* H solute at the Σ19 (116)/[1-10] symmetrical tilt grain boundary of bcc Mo, most favorable interstitial site, 1 solute per 0.61 nm² of boundary: r²SCAN (remark: this method missed its lab check) segregation energy from an interstitial site in bulk Mo (negative if bound) -0.98 eV
* amorphous InGaZnO4 with 6.9 OH/nm², reaction O-H* + HfCl4 → O-HfCl3* + HCl at a full inhibitor layer of (dimethylamino)trimethylsilane (bound by SiMe3(NMe2) + H* → SiC3H9* + C2H7N; 3.4 per nm²), less one molecule per cell,, 1.16 nm² periodic slab model: optB88-vdW//r2SCAN+rVV10 (remark: not checked against measurements; from a constrained structure, not a true saddle; one patch of a glass that a learned potential made; the slab has a lower form; the top may be a constrained point on the way into the layer) transition-state energy (relative to the separated reactants) -0.33 eV, shift of the transition-state energy by the inhibitor (inhibited less uninhibited surface, each at its best site) 1.34 eV